| Crystal | System | Functional | Remark | Result |
|---|---|---|---|---|
| N_O in amorphous In-Ga-Zn-O (In:Ga:Zn = 4:2:3) | O site originally coordinated by two Ga at 1.89 and 1.92 Å and two In at 2.29 and 2.30 Å | HSE06 (relaxed in HSE06) | a learned potential made the glass; not checked against measurements, and a related check on crystals missed; one site in one model | transition level below conduction band (+1/0) 0.54 eV; transition level below conduction band (0/-1) 0.94 eV; transition level above valence band (+1/-1) 1.56 eV; transition level above valence band (+1/0) 1.75 eV; transition level above valence band (0/-1) 1.36 eV |
| V_O defect in amorphous InGaZnO4 | simulation cell of 168 atoms, sample ID 4 | HSE06 | a learned potential made the glass; not checked against measurements; the RPA puts such levels lower in energy | transition level below conduction band (+2/0, between each charge's most stable site) -0.24 eV |
| single F-for-O substitution in amorphous-phase In2O3 | O site, d(O–In) = 2.12, 2.12, 2.18, 2.25 Å in the pristine structure | HISS | a learned potential made the glass; not checked against measurements; one site in one model; the ion has left its site, so it's more like an interstitial near a neutral vacancy | transition level below conduction band (+1/-1) -1.31 eV |
| fluorine incorporated in place of oxygen in an amorphous In-Ga-O network (In-to-Ga ratio of 2 to 1) | mean for 4 sites with 2 indium and 1 gallium next to the oxygen being replaced | HSE06 | a learned potential made the glass; not checked against measurements; some of its traps are shallow in r2SCAN, and may ionise in a larger cell | transition level below conduction band (+1/-1) -1.17 eV |
| fluorine incorporated in place of oxygen in an amorphous In-Zn-O network (In-to-Zn ratio of 1 to 1) | at an O site with original In–O bond lengths of 2.08, 2.12 and 2.15 Å | HSE06 (relaxed in HSE06) | a learned potential made the glass; not checked against measurements; one site in one model; may include the glass's own relaxation | transition level below conduction band (+1/-1) -0.49 eV |
| H interstitial in amorphous In-Ga-O (In:Ga = 3:1) | sample-averaged | HSE06 | a learned potential made the glass; not checked against measurements; the RPA puts such levels lower in energy; some of its traps are shallow in r2SCAN, and may ionise in a larger cell | transition level below conduction band (+1/-1, between each charge's most stable site) -0.83 eV |
| Cl_O in amorphous In-Ga-Zn-O (In:Ga:Zn = 1:3:2) | O site originally coordinated by Ga (1.82 Å) and three Zn (1.99, 2.00 and 2.02 Å) | HSE06 (relaxed in HSE06) | a learned potential made the glass; not checked against measurements; one site in one model; includes a lasting rearrangement of the glass | transition level below conduction band (+1/-1) -0.18 eV |
| oxygen vacancy (V_O) in amorphous indium zinc oxide with In:Zn = 2:1 | simulation cell of 168 atoms, sample ID 3 | HSE06 | a learned potential made the glass; not checked against measurements; the RPA puts such levels lower in energy; corrected for the glass's own relaxation | transition level below conduction band (+2/0, between each charge's most stable site) -0.44 eV |
| Cl on O's site in amorphous Ga-Zn oxide (Ga:Zn = 1:5) | at an O site originally bonded to Ga at 1.82 Å, Zn at 1.94 Å, Zn at 2.07 Å, Zn at 2.11 Å | HSE06 (relaxed in HSE06) | a learned potential made the glass; not checked against measurements; one site in one model; the ion has left its site, so it's more like an interstitial near a neutral vacancy | transition level below conduction band (+1/-1) 0.06 eV |
| H interstitial in amorphous In-Zn-O (In:Zn = 1:3) | simulation cell of 153 atoms, sample ID 2 | r²SCAN | a learned potential made the glass; not checked against measurements; the RPA puts such levels lower in energy | transition level below conduction band (+1/-1, between each charge's most stable site, counting only the hydride at -1) -1.39 eV |
| O interstitial in amorphous In-Ga-O (In:Ga = 1:1) | at a site where it rests at charge 0 as a peroxide ion, with O bonded to In at 2.19 Å, In at 2.24 Å, Ga at 2.33 Å, and O bonded to Ga at 1.87 Å, In at 2.36 Å | HSE06 (relaxed in HSE06) | a learned potential made the glass; not checked against measurements, and a related check on crystals missed; one site in one model | transition level below conduction band (0/-1) 0.70 eV; transition level below conduction band (-1/-2) 0.96 eV; transition level above valence band (0/-2) 1.71 eV; transition level above valence band (0/-1) 1.84 eV; transition level above valence band (-1/-2) 1.59 eV |
| interstitial O in amorphous In-Ga-Zn oxide (In:Ga:Zn = 3:1:1) | at a site where it rests at charge 0 as a peroxide ion, with O bonded to Ga at 2.08 Å, In at 2.11 Å, and O bonded to In at 2.18 Å, In at 2.24 Å, In at 2.43 Å | HSE06 (relaxed in HSE06) | a learned potential made the glass; not checked against measurements, and a related check on crystals missed; the RPA puts such levels lower in energy; one site in one model | transition level below conduction band (0/-2) 0.96 eV |
| an adatom of B on free-standing monolayer h-BN | - | dielectric-dependent range-separated hybrid r²SCAN | the conduction band edge is a weakly bound state; such values missed their lab check | transition level below conduction band (+1/0) 4.57 eV; transition level below conduction band (0/-1) 2.01 eV |
| N on O's site in amorphous In-Ga-Zn oxide (In:Ga:Zn = 3:2:1) | at an O site originally bonded to Ga at 1.82 Å, Zn at 1.88 Å, In at 2.14 Å | HISS | a learned potential made the glass; not checked against measurements, and a related check on crystals missed; a single hole may be bound too weakly; one site in one model | transition level below conduction band (+1/0) 0.43 eV; transition level below conduction band (0/-1) 0.10 eV; transition level above valence band (+1/0) 2.95 eV; transition level above valence band (0/-1) 3.28 eV |
| N on O's site in amorphous In-Zn oxide (In:Zn = 5:1) | at an O site originally bonded to Zn at 2.07 Å, In at 2.16 Å, In at 2.19 Å, In at 2.33 Å | r²SCAN | a learned potential made the glass; not checked against measurements, and a related check on crystals missed; the RPA puts such levels lower in energy; one site in one model; includes a lasting rearrangement of the glass | transition level below conduction band (+1/-1) 0.19 eV |
| nitrogen incorporated in place of oxygen in an amorphous Ga-Zn-O network (Ga-to-Zn ratio of 5 to 1) | O site originally coordinated by two Ga at 1.90 and 1.92 Å and two Zn at 2.01 and 2.12 Å | HSE06 | a learned potential made the glass; not checked against measurements, and a related check on crystals missed; the RPA puts such levels lower in energy; one site in one model | transition level below conduction band (+1/-1) 1.55 eV |
| N_O in amorphous In-Ga-Zn-O (In:Ga:Zn = 1:1:2) | O site, originally CN = 3 with r(O–Ga) = 1.86, 1.88 Å and r(O–Zn) = 1.99 Å | r²SCAN | a learned potential made the glass; not checked against measurements, and a related check on crystals missed; a single hole may be bound too weakly; one site in one model; includes a lasting rearrangement of the glass; the holes would rather be in the valence band | transition level below conduction band (+1/0) 1.51 eV; transition level above valence band (+1/0) -0.19 eV |
| amorphous indium gallium zinc oxide (In:Ga:Zn = 2:1:3 in atomic ratio) with interstitial oxygen | at a site where it rests at charge 0 as a peroxide ion, with O bonded to Zn at 1.95 Å, Zn at 2.13 Å, In at 2.24 Å, and O bonded to Zn at 2.02 Å, Ga at 2.16 Å, Zn at 2.47 Å | r²SCAN | a learned potential made the glass; not checked against measurements, and a related check on crystals missed; a single hole may be bound too weakly; one site in one model; includes a lasting rearrangement of the glass; a lower form of another sort isn't counted | transition level below conduction band (-1/-2) 0.87 eV; transition level above valence band (-1/-2) 0.23 eV |
| N_O in amorphous In-Ga-Zn-O (In:Ga:Zn = 2:1:1) | O site originally coordinated by two Zn at 1.91 and 1.95 Å and two In at 2.18 and 2.28 Å | HSE06 (relaxed in HSE06) | a learned potential made the glass; not checked against measurements, and a related check on crystals missed; the RPA puts such levels lower in energy; one site in one model | transition level below conduction band (+1/-1) 0.86 eV |
| nitrogen incorporated in place of oxygen in an amorphous In-Ga-O network (In-to-Ga ratio of 1 to 5) | at an O site with original Ga–O bond lengths of 1.87, 1.91 and 1.92 Å | r²SCAN | a learned potential made the glass; not checked against measurements, and a related check on crystals missed; the RPA puts such levels lower in energy; one site in one model | transition level below conduction band (+1/-1) 0.49 eV |
| F_O in amorphous In-Ga-Zn-O (In:Ga:Zn = 10:1:1) | site-averaged | r²SCAN | a learned potential made the glass; not checked against measurements; some sites trap no further electrons; some of its traps are shallow in r2SCAN, and may ionise in a larger cell | transition level below conduction band (+1/-1) -1.24 eV |
| nitrogen incorporated in place of oxygen in an amorphous Ga-Zn-O network (Ga-to-Zn ratio of 2 to 1) | at an O site with original Ga–O bond lengths of 1.85, 1.90 and 1.90 Å | HSE06 (relaxed in HSE06) | a learned potential made the glass; not checked against measurements, and a related check on crystals missed; one site in one model | transition level below conduction band (+1/0) 1.30 eV; transition level below conduction band (0/-1) 1.80 eV; transition level above valence band (+1/-1) 1.76 eV; transition level above valence band (+1/0) 2.01 eV; transition level above valence band (0/-1) 1.51 eV |
| N_O in amorphous In-Ga-Zn-O (In:Ga:Zn = 3:1:2) | at an O site originally bonded to Zn at 1.94 Å, Ga at 1.95 Å, Zn at 2.06 Å, In at 2.24 Å | HSE06 | a learned potential made the glass; not checked against measurements, and a related check on crystals missed; a single hole may be bound too weakly; one site in one model; may include the glass's own relaxation | transition level below conduction band (+1/0) 0.21 eV; transition level below conduction band (0/-1) 1.25 eV; transition level above valence band (+1/0) 1.86 eV; transition level above valence band (0/-1) 0.83 eV |
| N_O in amorphous In-Ga-Zn-O (In:Ga:Zn = 5:1:6) | O site with Ga–O = 1.83 Å, Zn–O = 1.90 Å and In–O = 2.20 Å before defect formation | HISS | a learned potential made the glass; not checked against measurements, and a related check on crystals missed; a single hole may be bound too weakly; one site in one model | transition level below conduction band (+1/0) 0.70 eV; transition level below conduction band (0/-1) -0.04 eV; transition level above valence band (+1/0) 2.22 eV; transition level above valence band (0/-1) 2.95 eV |